First-principles data

amorphous In-Ga oxide (In:Ga = 2:1), In atom (bonded to 7 O at 2.17 to 2.42 Å), defect-free, quenched sample 2; HSE06 on r²SCAN geometries (remark: such values missed their lab check, which had only other elements; a learned potential made the glass); ¹¹⁵In NMR quadrupolar coupling parameter C_Q: -194 MHz
amorphous In-Ga-Zn oxide (In:Ga:Zn = 4:1:1), In atom (bonded to 6 O; 3.77 Å from the defect) at an O vacancy holding two H (charge +2; as one H on metal and a hydroxyl; the missing O was bonded to 3 In and 1 Zn; nearest metals Zn at 1.9 Å, In at 2.1 Å, In at 2.2 Å, In at 2.4 Å and In at 3.6 Å); r2SCAN meta-GGA (remark: such values missed their lab check, which had only other elements; a learned potential made the glass); ¹¹⁵In NMR quadrupolar coupling parameter C_Q: -334 MHz; quadrupolar asymmetry parameter ηQ: 0.56
amorphous In-Ga-Zn oxide (In:Ga:Zn = 10:1:1), In atom (bonded to 5 O; 3.64 Å from the defect) at an O vacancy holding two H (charge +2; as one H on metal and a hydroxyl; the missing O was bonded to 3 In; nearest metals In at 1.8 Å, In at 2.3 Å, In at 2.3 Å, In at 3.2 Å and In at 3.6 Å); LAK on r²SCAN geometries (remark: such values missed their lab check, which had only other elements; a learned potential made the glass); ¹¹⁵In NMR quadrupolar coupling parameter C_Q: -229 MHz
amorphous In-Ga oxide (In:Ga = 1:1), In atom (bonded to 5 O; 3.96 Å from the defect) at interstitial H (charge -1; as a hydroxyl; nearest metals In at 2.4 Å, Ga at 2.5 Å, In at 2.5 Å, In at 2.7 Å and Ga at 3.0 Å); r2SCAN meta-GGA (remark: such values missed their lab check, which had only other elements; a learned potential made the glass; metals trap two of the electrons, and in HSE06 such forms are almost never as stable as charge +1; includes a lasting rearrangement of the glass); ¹¹⁵In NMR quadrupolar coupling parameter C_Q: -353 MHz; quadrupolar asymmetry parameter ηQ: 0.83